Crystal  Space group  Case  Theory  Remark  Calculated min. direct gap [eV]
Pb4CdS2Se3  R3m  at 8 GPa  HSE06  doubtful  0.611